Calculated properties

wurtzite GaP, -2% biaxial strain parallel to (10-10) by PBEsol → lowest Γ-point phonon frequency excluding acoustic modes (imaginary reported as negative) 68.39 cm-1
orthorhombic ScBa2TaO6 (space group No. 25) by SevenNet-l3i5 (machine-learned potential) → lowest Γ-point phonon frequency excluding acoustic modes (imaginary reported as negative) -100.6 cm-1
rhombohedral Cd2SeTe (space group No. 160), -2% biaxial strain parallel to (0001) by Stillinger-Weber (force field) → lowest Γ-point phonon frequency excluding acoustic modes (imaginary reported as negative) 62.75 cm-1
WTeO, 2D sheet by PBEsol → lowest Γ-point phonon frequency excluding acoustic modes (imaginary reported as negative) 91.34 cm-1
orthorhombic Mg6SeTe5 (space group No. 65), +0.8% biaxial strain parallel to (001) by r2SCAN → lowest Γ-point phonon frequency excluding acoustic modes (imaginary reported as negative) -74.72 cm-1
hexagonal Zr2CO (space group No. 194) by SevenNet-0 (machine-learned potential) → lowest Γ-point phonon frequency excluding acoustic modes (imaginary reported as negative) 51.40 cm-1
wurtzite CdSe (space group No. 186), -0.8% biaxial strain parallel to (11-20) by PET-OMAD-S (machine-learned potential) → lowest Γ-point phonon frequency excluding acoustic modes (imaginary reported as negative) 30.87 cm-1
LiBi6Se8 (space group R-3) by PET-OMAD-S (machine-learned potential) → lowest Γ-point phonon frequency excluding acoustic modes (imaginary reported as negative) 32.58 cm-1
rhombohedral AlBNAs (space group No. 160), -0.75% biaxial strain parallel to (10-10) by PBEsol → lowest Γ-point phonon frequency excluding acoustic modes (imaginary reported as negative) 148.0 cm-1
InAlSb2 (space group Pmn21), +1.5% biaxial strain in the (100) plane, other dimensions held by SevenNet-l3i5 (machine-learned potential) → lowest Γ-point phonon frequency excluding acoustic modes (imaginary reported as negative) 32.14 cm-1
cubic Na2PtH6 (space group No. 225), (001)-plane biaxial strain: +3%, cell clamped out of plane by PBEsol → lowest Γ-point phonon frequency excluding acoustic modes (imaginary reported as negative) 117.8 cm-1, mean electronic dielectric constant ε∞ 3.306, polarization-averaged long-wavelength refractive index 1.818, refractive index difference ne − no 0.000
rhombohedral Cd2Sn2SSe3 (space group No. 160) by PET-MAD-S 1.6 (machine-learned potential) → lowest Γ-point phonon frequency excluding acoustic modes (imaginary reported as negative) 31.26 cm-1
monoclinic InGaAl2O6 (space group No. 8) by SevenNet-l3i5 (machine-learned potential) → lowest Γ-point phonon frequency excluding acoustic modes (imaginary reported as negative) 101.8 cm-1
3C-SiC (space group F-43m), -1% uniaxial strain along [001] by GFN1-xTB (tight binding) → lowest Γ-point phonon frequency excluding acoustic modes (imaginary reported as negative) 690.0 cm-1
monoclinic In2GeSiO7 (space group No. 6) by SevenNet-0 (machine-learned potential) → lowest Γ-point phonon frequency excluding acoustic modes (imaginary reported as negative) -36.52 cm-1
LaAgO2 (space group R-3m), -2% uniaxial strain along [0001] by PET-OMAD-S (machine-learned potential) → lowest Γ-point phonon frequency excluding acoustic modes (imaginary reported as negative) 98.21 cm-1
trigonal CdHgTe2 (space group No. 156) by PBEsol → lowest Γ-point phonon frequency excluding acoustic modes (imaginary reported as negative) 22.49 cm-1
Ca3CSe (space group Pm-3m), on the lattice of Ca3CTe by LDA → lowest Γ-point phonon frequency excluding acoustic modes (imaginary reported as negative) -48.73 cm-1
BaAl4 (space group I4/mmm), +4.5% biaxial strain in the (001) plane, other dimensions held by PET-MAD-S 1.6 (machine-learned potential) → lowest Γ-point phonon frequency excluding acoustic modes (imaginary reported as negative) 92.71 cm-1
monoclinic Ag7CuNi4Sn4 (space group No. 6) by MACE-MPA-0 (machine-learned potential) → lowest Γ-point phonon frequency excluding acoustic modes (imaginary reported as negative) 31.37 cm-1
tetragonal HfZrO4 (space group No. 115), [001]–[110] shear strain: +3% by PBEsol → lowest Γ-point phonon frequency excluding acoustic modes (imaginary reported as negative) 101.0 cm-1
CuAu-ordered GaAlN2, -1% uniaxial deformation along [001] by PET-OMat-S (machine-learned potential) → lowest Γ-point phonon frequency excluding acoustic modes (imaginary reported as negative) 252.9 cm-1
trigonal TiSi4C4Sn (space group No. 156) by PET-MAD-S 1.6 (machine-learned potential) → lowest Γ-point phonon frequency excluding acoustic modes (imaginary reported as negative) -33.20 cm-1
trigonal Co3PdNi2 (space group No. 156) by MACE-MPA-0 (machine-learned potential) → lowest Γ-point phonon frequency excluding acoustic modes (imaginary reported as negative) 72.96 cm-1